Computed values

Task: estimate the PBEsol result for an ordered alloy with Li on 1 of 16 Ru sites in Ru (P63/mmc) (neutral Ru15Li cell of symmetry P-6m2, in tension along [0001], other stresses relaxed).
Answer: true tensile stress σ at ε = 1% 4.96 GPa, true tensile stress σ at ε = 2.5% 11.8 GPa, true tensile stress σ at ε = 5% 21.5 GPa, true tensile stress σ at ε = 7.5% 28.5 GPa, true tensile stress σ at ε = 10% 31.8 GPa and true tensile stress σ at ε = 12.5% 33.4 GPa

Task: estimate the HSE06 result for interstitial H in amorphous In-Ge oxide (In:Ge = 5:1) (remark: a learned potential made the glass; not checked against measurements; the RPA puts such levels lower in energy; some of its traps are shallow in r2SCAN, and may ionise in a larger cell).
Answer: standard deviation of the ε(+1/-1) transition level across defect sites 0.18 eV and standard deviation over sites of the transition level ε(+1/-1), including any exothermic hop at each charge 0.18 eV

Task: estimate the HSE06 result for the Ge_Al-Hf_Al associate in sapphire (aluminum(III) oxide) (charge -1, spin 1/2, about C3 symmetry, nucleus: O with 3 Al at 1.81 to 1.91 Å and 1 Ge at 2.01 Å, 2.01 Å from the atom with the most spin, mean of 3 alike).
Answer: site-projected net spin of p character (PAW sphere) 0.043 electrons

Task: estimate the HSE06 on r²SCAN geometries result for an O atom (bonded to 2 Ga and 2 Zn; 2.48 Å from the defect) at an O vacancy (charge 0; the missing O was bonded to 1 Ga and 2 Zn; nearest metals Ga at 1.5 Å, Zn at 1.8 Å, Zn at 2.1 Å, Ga at 2.8 Å and Ga at 3.3 Å) in gallium zinc oxide (amorphous, 1 Ga per 1 Zn) (remark: such values missed their lab check; a learned potential made the glass).
Answer: C_Q(¹⁷O) 1.86 MHz

Q: What does HSE06 give for H-containing C_Si complex near the SiO2/Si(001) interface (model no. 3) (3.6 Å into the Si from interface 1) (remark: one site in one model)?
A: The total spin magnetization in charge state +1 is 0.00 Bohr magnetons.

Q: What does PBEsol on r²SCAN geometries give for vacancy-assisted niobium migration in zirconium disilicide (Cmcm) (on Zr's site, paired with a vacancy of Zr, axes c < a < b) (remark: not checked against measurements)?
A: The solute–vacancy binding energy (positive = attractive) is 0.24 eV.

Task: estimate the r²SCAN on HSE06 geometries result for the Mg_C-O_C associate in carbon (Fd-3m) (charge 0, spin 1, about Cs symmetry, nucleus: O with 2 C at 1.42 Å and 1 Mg at 1.73 Å, part of the defect, 2.08 Å from the atom with the most spin) (remark: the ground state is unsure; in a test radical the isotropic part was over 25% off the all-electron value).
Answer: ¹⁷O hyperfine coupling (Axx + Ayy + Azz)/3 -90.0 MHz and anisotropic ¹⁷O hyperfine coupling constant b (A∥ = a + 2b) -7.44 MHz

Q: What does BEEF-vdW on rescaled rev-vdW-DF2 geometries give for a layer of atomic H on the Pd(111) surface (15.1 H atoms/nm²) (remark: the same calculation in rev-vdW-DF2 missed its lab check on pure metals)?
A: The average adsorption energy per hydrogen atom relative to ½ H2(g), exothermic adsorption negative is -0.27 eV.

Q: What does r²SCAN+rVV10 give for the reaction Al(CH3)3(g) → Al(CH3)2* + CH3* (dissociative adsorption; Al(CH3)2 goes to the N atom and CH3 to the Al atom) at two top atoms that face each other across a trough (bare Al and bare N) on bare AlN(10-10) (1.23 nm² cell)?
A: The ZPE correction to the adsorption energy of the unreacted adsorbed state is 0.02 eV and the zero-point vibrational contribution to the energy of reaction, with the separated reactants as the zero of energy and the product as the final state is 0.01 eV.

Task: estimate the HSE06+rVV10 on r²SCAN+rVV10 geometries result for one zinc atom on an unsupported 1H-phase MoTe2 monolayer with one tellurium vacancy on the upper side (remark: not checked against measurements; assumes that the spin changes freely).
Answer: through-sheet diffusion barrier from above, starting at the landing site 3.18 eV and energy barrier for penetration through the sheet from below, measured from the landing site 1.26 eV

Q: What does RPBE ΔSCF on r²SCAN+rVV10 geometries give for a Cl atom (bonded to 3 Ta of the surface) of the adsorbed product of the step HfCl4 → HfCl3* + Cl* on clean (110) surface of tantalum (coverage 0.81 per nm²) (remark: not checked against measurements; the product may have lower forms)?
A: The Cl 2p3/2 BE shift (after adding the work function of the surface without adsorbates, reference: Cl attached to Hf in HfCl4 vapor) is -1.63 eV.

Q: What does rev-vdW-DF2 give for Pd in place of one Mo atom 3.0 Å below the Mo(100) surface (remark: this method missed its lab check on pure metals)?
A: The substitution energy of Pd for Mo relative to bulk Pd and bulk Mo is 0.92 eV and the impurity segregation energy, E(this site) − E(same site type 4.6 Å deep) is 0.14 eV.

Task: estimate the rev-vdW-DF2//r²SCAN+rVV10 result for the reaction N-H* + Zr(NMe2)4 → N-Zr(NMe2)3* + HNMe2 (first ligand exchange) on TiN(111), with a full layer of NH in the places of the next N (0.93 nm² cell) (remark: r2SCAN+rVV10 missed its lab check on barriers; a higher saddle may lie on the way; crowded by its periodic images).
Answer: activation energy with respect to the adsorbed reactant 0.57 eV, saddle-point energy relative to the separated reactants -0.26 eV, Eb,rev referenced to the adsorbed products 0.62 eV and ΔE‡_overall, largest rise from any state to a subsequent one, desorption step included 0.57 eV

Task: estimate the DLPNO-CCSD(T)/CBS//B3LYP-D4 plus ωB97M-V/SMD solvation result for the aqueous oxidation of the Si-C bond in SiF3-CH2SiH3, a cluster model of SiC or SiCO, by the HO2⁻ anion (3 further explicit waters, etchant at 1 mol/L, multistep oxidation) (remark: this method missed its lab check; the change with temperature is unreliable).
Answer: log10 of the per-bond transition state theory rate in s⁻¹ at 80 °C in 1 M etchant -6.5

Task: estimate the r2SCAN result for In_i diffusion in tungsten hemicarbide (P-31m).
Answer: q_Bader(In) at the transition state -0.01 e, In magnetic moment at the saddle point 0 Bohr magnetons, relaxation volume ΔV_rel at the transition state 23.3 Å3, shortest In–W separation in the transition-state geometry 2.48 angstrom and shortest In–C separation in the transition-state geometry 2.49 angstrom

Q: What does ωB97M-V/SMD//B3LYP-D4 give for the second intermediate in the aqueous cleavage of the In-P bond of In(OH)2(H2O)-PH2 (a cluster model of InP) by HF (1 further explicit water, etchant at 1 mol/L, a path on which the metal first binds the new group; at this point: with the bond whole and a new group other than water on the metal)?
A: The In-P Wiberg bond order (bond to the leaving group) is 0.41, the IAO partial charge of the central In is 1.50 e, the IAO charge on the leaving P is 0.18 e and the Wiberg bond order (WBO) of the new indium–fluorine bond is 0.40.

Q: What does PW6B95-D3(BJ)//ωB97X-D3(BJ) give for the pre-reaction complex of the gas-phase protonolysis Zr(N(CH3)2)4 + CH3OH → Zr(N(CH3)2)3(CH3O) + HN(CH3)2 (singlet) (remark: not checked against measurements)?
A: The enthalpy relative to the separated reactants at 298 K is -40.1 kJ/mol.

Q: What does RPBE on rescaled r²SCAN geometries give for a freestanding (101) thin film (t = 0.66 nm) of diplatinum silicide (I4/mmm) (6 atomic layers, both faces Pt-terminated and cut 0.82 Å above the next Si layer, 300 K, current along [1-1-1]) (remark: not checked against measurements)?
A: The conductance per unit width in the ballistic limit (Fermi energy shifted by -0.2 eV) is 4.06 G₀/nm, the conductance per unit width in the ballistic limit (Fermi energy shifted by -0.1 eV) is 4.16 G₀/nm, the conductance per unit width in the ballistic limit (Fermi energy shifted by +0.1 eV) is 4.36 G₀/nm and the conductance per unit width in the ballistic limit (Fermi energy shifted by +0.2 eV) is 4.84 G₀/nm.

Q: What does r2SCAN give for an Hf atom occupying an Ni site in amorphous Ni50Zr50 (mean over sites) (remark: not checked against measurements; a learned potential made the glass; some hops differ from the host atom's; only 1 site gave a value; sites were chosen for an easy hop of the host's atom)?
A: The dopant–vacancy pair binding energy, adjacent Ni vacancy, positive if attractive is 0.17 eV.

Task: estimate the LAK on r²SCAN geometries result for an H atom (neighbours In at 1.81 Å (which has 5 O), Zn at 2.19 Å (4 O); nearest O at 2.47 and 2.59 Å) at interstitial H (charge -1; as H on metal; nearest metals In at 1.8 Å, Zn at 2.2 Å, Zn at 2.5 Å, In at 2.7 Å and In at 3.0 Å) in indium zinc oxide (amorphous, 2 In per 1 Zn) (remark: such values missed their lab check, which had only other elements; a learned potential made the glass; usually not the lowest form at this charge; includes a lasting rearrangement of the glass).
Answer: C_Q (e²qQ/h) of ²H 0.050 MHz and ηQ 0.03

Q: What does harmonic transition-state theory on optB88-vdW//rev-vdW-DF2 give for Si2Cl6* → 2 SiCl3* over Si-terminated NbSi2(10-12) bearing 6.5 CH3 per nm² (1.53 nm² cell) (remark: the same calculation in rev-vdW-DF2 missed its lab check on clean surfaces' barriers; the surface itself rearranges; the layer rearranges into a higher form than its reference, and a lower one may exist; may include a further rebuilding of the surface; may be too fast, as any rise to the separated fragments isn't counted; further bonds break past the saddle)?
A: The log10(k1/s⁻¹), forward step, T = 200 °C is -5.7, the log10(k1/s⁻¹), forward step, T = 300 °C is -2.6 and the log10(k1/s⁻¹), forward step, T = 400 °C is -0.3.

Q: What does RPBE//r²SCAN+rVV10 give for the etch step *TiF + HF(g) → *TiF-F + H (on 1 O) (HF splitting its H-F bond) on fluorinated anatase-phase TiO2(001) with 4.7 nm⁻² of terminal F (1.28 nm² cell) (remark: not checked against measurements)?
A: The energy of adsorption before the reaction step (negative if bound) is 0.20 eV and the ΔE from the separated reactants to the product is -0.31 eV.

Q: What does HSE06 give for V_O + H near the interface of a-HfO2 on a-SiO2 (model 2) (0.3 Å into the amorphous HfO2 from interface 1) (remark: one site in one model; not checked against measurements)?
A: The binding energy of H relative to a free H atom (positive if bound), charge state +1 before and after binding is 3.98 eV, the binding energy of H relative to a free H atom (positive if bound), charge state 0 before and after binding is 1.70 eV and the binding energy with respect to atomic H (positive = exothermic binding) at EF = EC of amorphous HfO2 is 3.43 eV.

Q: What does rev-vdW-DF2 give for atomic H adsorbed on Al/Sc-terminated Al3Sc(111) precovered with 2.5 acac per nm² (2.03 nm² cell, acac: acetylacetonate) (remark: this method missed its lab check on clean surfaces; the clean surface's cell may differ in width)?
A: The shift in adsorption energy vs. the clean surface (positive if weaker) is 0.13 eV.

Task: estimate the r²SCAN-D4/SMD//B3LYP-D4 result for Si-O bond breaking by HF2⁻(aq) in SiO2 modeled as a Si(OSiH3)F2-OSiH3 cluster (no further explicit waters, etchant at 1 mol/L, associative path) (remark: this method missed its lab check; with so few waters the separated reactants lie too high, so the etchant seems too reactive).
Answer: G(TS3, Si-O breaking) − ΣG(isolated reactants) at 25 °C -12.0 kJ/mol and free energy of the product complex with respect to the isolated reactants at 25 °C -33.5 kJ/mol

Q: What does harmonic transition-state theory on r²SCAN+rVV10//rev-vdW-DF2 give for H loss from Si2H6* to give SiH3SiH2* and H* on the Si-terminated (10-12) facet of TaSi2 already carrying 9.2 Cl adatoms per nm² (1.53 nm² cell) (remark: the same calculation in rev-vdW-DF2 missed its lab check on clean surfaces' barriers; the surface itself rearranges; the layer rearranges into a lower form than its reference; it may split as it lands; the layer has a lower arrangement that the search missed; counts from the reactant's rearranged layer; the top may be too high, as its layer is in a higher form than the reactant's; may include a further rebuilding of the surface; the layer is metastable; no saddle was found on the path)?
A: The log10(k1/s⁻¹), forward step, T = 200 °C is -6.3, the log10(k1/s⁻¹), forward step, T = 300 °C is -3.4 and the log10(k1/s⁻¹), forward step, T = 400 °C is -1.3.

Task: estimate the rev-vdW-DF2 on r²SCAN+rVV10 geometries result for the reaction Ge-Se + HF → Ge-F + H-Se of one molecule with one Ge-Se bond in non-crystalline GeSe2 (mean over 3 typical bonds) (remark: barely checked against measurements; a learned potential made the glass; probably about 0.2 eV too low, to judge by coupled cluster on molecules; a higher saddle may lie on the way; at some sites it includes a lasting rearrangement of the glass).
Answer: barrier height ΔE‡ relative to the infinitely separated molecule and glass 0.92 eV

Q: What does r²SCAN on HSE06 geometries give for the complex formed by vanadium replacing silicon and a fluorine interstitial defect in 4H-carborundum (4H polytype, charge -1, spin 1/2, on the hexagonal site of Si, about Cs symmetry, nucleus: Si with 4 C at 1.84 to 1.89 Å, 3.11 Å from the atom with the most spin, mean of 2 alike)?
A: The net unpaired spin inside the atomic Voronoi polyhedron is 0.005 electrons.

Task: estimate the r2SCAN result for an In atom (bonded to 5 O; to 6 O without the defect; 2.61 Å from the defect) at an O vacancy with one H 2.2 Å away (charge -1; as H on metal; the missing O was bonded to 4 In; the metals nearest to the vacant site are In at 1.8 Å, In at 2.0 Å, In at 2.4 Å, In at 2.6 Å and In at 3.7 Å) in a-In–Ga–Zn–O with cation ratio In:Ga:Zn = 3:1:1 (remark: not checked against measurements; a learned potential made the glass; it may ionize in a larger cell; metals trap two of the electrons, and in HSE06 such forms are almost never as stable as charge +1; without the cell's charged background, about 0.2 eV higher per unit of positive charge; with the core hole its sign may differ).
Answer: initial-state ΔBE(In 1s) vs. the In mean in the defect-free film 0.16 eV and initial-state In 1s core-level binding energy shift relative to the same atom in the defect-free structure 0.22 eV

Q: What does G0W0@ωB97X-D3(BJ)//ωB97X-D3(BJ) give for gaseous P(SH) (name: (sulfanyl)phosphorus) (remark: not checked against measurements; a ground state's spin is unsure)?
A: The binding energy of occupied level 1, counted from the highest, with levels of like energy grouped is 8.5 eV, the binding energy of occupied level 2, counted from the highest, with levels of like energy grouped is 9.6 eV, the binding energy of occupied level 3, counted from the highest, with levels of like energy grouped is 10.7 eV, the binding energy of occupied level 4, counted from the highest, with levels of like energy grouped is 11.4 eV, the binding energy of occupied level 5, counted from the highest, with levels of like energy grouped is 11.8 eV and the binding energy of occupied level 6, counted from the highest, with levels of like energy grouped is 12.2 eV.

Q: What does r2SCAN give for wurtzite CdSe (P6₃mc) in which 2.78% of the Cd sites hold In, a dopant density of 4.9×10²⁰ cm⁻³ (periodic array of neutral dopants, at the undoped r2SCAN+rVV10 lattice, no spin-orbit coupling) (remark: not checked against measurements)?
A: The rigid-band EF − E_CBM of the pure host at equal electron concentration is 1.096 eV and the density of states at the Fermi energy for a rigid-band model of the pristine host with equal electron density is 1.1e+21 per eV per cm³.

Q: What does harmonic transition-state theory on optB88-vdW//rev-vdW-DF2 give for CCH2CHCC(a) → CCHCHCC(a) + H(a) on the Ir(100) facet (remark: the same calculation in rev-vdW-DF2 missed its lab check on barriers)?
A: The log10(k1/s⁻¹), forward step, T = 200 °C is 4.8, the log10(k1/s⁻¹), forward step, T = 300 °C is 6.2, the log10(k1/s⁻¹), forward step, T = 400 °C is 7.3 and the lg(k_rev/s⁻¹) at 300 °C, site-normalised, unit coverages is 4.3.